[DFT (r2SCAN)] SnGe2Te3 (P4/mmm, #123), 6 GPa: dilatation ΔV/V = -9.529 %